At the PBEsol level, In3Ga2P5 in R3m shows an atomic volume of 23.2 Å^3/atom.

According to r2SCAN, yttrium lutetium aluminum oxide (YLuAl2O6) in I-42m has an atomic volume of 9.9 Å^3/atom.

According to GFN1-xTB (tight binding), SnSi4C3Ge2 in R3m has an atomic volume of 15.6 Å^3/atom.

According to SevenNet-0 (machine-learned potential), Hg2Zn6S7Se in P3m1 (+2% equibiaxial strain in (11-20)) has an atomic volume of 22.7 Å^3/atom.

At the r2SCAN level, Si3Ge5 in Pmm2 (+0.75% biaxial strain in the (100) plane) shows an atomic volume of 21.9 Å^3/atom.

At the rev-vdW-DF2 level, Ga2PCl in P-6m2 shows an atomic volume of 28.7 Å^3/atom.

At the PBE level, the Ba-Sr-Pb compound BaSr3Pb4 in Cm shows an atomic volume of 38.7 Å^3/atom.

According to PBEsol, cesium potassium scandium iodide (Cs2KScI6) in Fm-3m has an atomic volume of 45.7 Å^3/atom.

At the PET-OMAD-S+D3(BJ) (machine-learned potential) level, In3Se2S in Cm (+2% equibiaxial strain in (100)) shows an atomic volume of 27.1 Å^3/atom.

According to r2SCAN, titanium vanadium tantalum carbide (Ti2VTa2C5) in R-3m has an atomic volume of 10.3 Å^3/atom.

At the SevenNet-l3i5 (machine-learned potential) level, Hf4SO7 in P1 (-1% uniaxial strain along [010]) shows an atomic volume of 12.1 Å^3/atom.

According to PET-OMAD-S+D3(BJ) (machine-learned potential), Li3OCl (lithium oxychloride) in Pm-3m (+1.5% equibiaxial strain in (111)) has an atomic volume of 11.0 Å^3/atom.